According to LAK, YPdHgGe2 (space group F222, No. 22) has a density of states within about 0.4 eV of the Fermi energy of 0.239 states/eV per atom.
According to N12-SX, wurtzite InSb (space group P63mc) has a computed lowest direct band-gap energy E_dir of 0.301 eV. Experiment gives InSb (zincblende, F-43m) a band gap of 0.18 eV (298 K).
At the PET-OMAD-S (machine-learned potential) level, ScNbO4 (space group C2/m, No. 12) shows a θD from elastic constants of 488.3 K.
According to r²SCAN, Cd5Hg3S8 (space group P3m1, No. 156) has a computed lowest direct band-gap energy E_dir of 0.658 eV.
At the PBEsol+D3 level, KInSiGeO6 (space group C2, No. 5) shows a me* of 0.38 m_e.
At the LDA level, NaMg3ZnPAs2 (space group Pmm2, No. 25) shows a heat of formation of -0.5 eV atom⁻¹.
According to BLYP, BaPbPtO3 (space group C2/m, No. 12) (remark: doubtful: it includes the strain energy of another functional's geometry) has a heat of formation of -1.6 eV atom⁻¹.
According to LDA, CdSnPAs (space group R3m) has a cell volume per atom of 26 A^3/atom.
At the MACE-MPA-0 (machine-learned potential) level, TiPt6Pd (space group P4/mmm) (+1% biaxial strain in the (001) plane) shows a cell volume per atom of 16 A^3/atom.
At the r2SCAN+SOC level, Y6InAgZn4 (space group I4/mmm, No. 139) shows a density of states within about 0.4 eV of the Fermi energy of 0.728 states/eV per atom.
According to mTASK, V4MoAl (space group P4/mmm, No. 123) (under 6 GPa pressure) has a computed bandgap of 0.0 eV.
At the r2SCAN+D3(BJ)-ATM level, K2YO6Cl (space group Fm-3m, No. 225) shows a cell volume per atom of 12 A^3/atom.